First-principles data

Calculations on Li$_6$SiTi (P4/mmm) with r²SCAN yield a volume of 21.1 Å³/atom.

Calculations on CoInPdSc (P4/nmm) with r²SCAN (remark: the magnetic order is undecided) yield a largest atomic moment of 1.51 μB, a magnetisation of 0.00 T, a size of the spin polarisation at Fermi level of 0.00 % and a lead of parallel spins over the best other order of -3 meV per magnetic atom.